Calculated properties

Substitutional vanadium on the C site in 4H-silicon carbide (P6_3mc, no. 186) (4H polytype, quasi-cubic (k) C site, neutral, 3 unpaired electrons, V relaxed off the site, like an interstitial beside a vacancy, averaged over directions) was studied in PBEsol (partly with r2SCAN force constants) + T-matrix and Boltzmann transport (remark: the same calculation in r2SCAN missed its lab check; leaves out scattering by the defect's spin or reorientation; from a small supercell, whose images affect the defect strongly), where its phononic thermal conductivity at 300 K with 1 × 10¹⁷ defects per cubic centimeter equals 423 W/(m·K), its k_L (300 K, defect conc. 1e18 cm⁻³) equals 404 W/(m·K), its 300 K lattice thermal conductivity at a defect density of 1E19 cm-3 equals 308 W/(m·K) and its lattice thermal conductivity κ_L (300 K, 1e20 defects/cm³) equals 155 W/(m·K).